| Crystal | Symmetry | System | Method | Remark | Result |
|---|---|---|---|---|---|
| Bi3SbS3 | P21/m | +1% biaxial strain in the (100) plane | DFT-LDA | - | direction-averaged hole mass mh (harmonic mean) 0.352 m_e |
| ordered Sr₂InAu₃Sn₁.₅Ge₂.₅ | Fmm2 | - | r²SCAN+SOC | - | computed VBM–CBM gap 0.0 eV |
| CTe2 | Ibam | started as C2/c | rVV10 | - | mean atomic volume 33 Å3/atom |
| CaLa₂RhO₆ | R-3 | - | r²SCAN | - | density of states within about 0.2 eV of the Fermi energy 0.493 states/eV per atom; spin polarisation near the Fermi level -99.55 %; maximum local spin moment 0.573 μB |
| Sr₂HgAsSb | Cmc2₁ | +1% biaxial strain in the (001) plane | evGW0@r²SCAN | - | computed VBM–CBM gap 0.3 eV |
| Sn3S2Te4 | P3m1 | on the lattice of Zr3S2Te4 | rev-vdW-DF2 | - | density of states within about 0.2 eV of the Fermi energy 0.584 states/eV per atom |
| Lu₂CuO₄ | I4/mmm | - | HSE | doubtful: it includes the strain energy of another functional's geometry | E_form -2.7 eV/atom |
| ordered Mg₀.₅Cd₀.₅Cl | R-3m | - | PET-OMat-S (machine-learned potential) | doubtful: it includes the strain energy of another functional's geometry | E_form -1.4 eV/atom |
| Co₅Pd | P-3m1 | - | r²SCAN+SOC | - | density of states within about 0.2 eV of the Fermi energy 0.778 states/eV per atom; maximum local spin moment 1.938 μB; maximum absolute local orbital moment 0.078 μB |
| Au₂AgCo₂Zn₂ | C2/m | - | GGA-PBEsol | doubtful: it relaxed to a cell whose proportions differ from the given one's by over 8% | mean atomic volume 14 Å3/atom |
| Ba₂ZnGa | Imm2 | - | HSE12s+SOC | - | computed VBM–CBM gap 0.0 eV |
| V2Pt3S4Se6 | P3m1 | +1.5% biaxial strain in the (0001) plane | rev-vdW-DF2 | - | mean atomic volume 20 Å3/atom |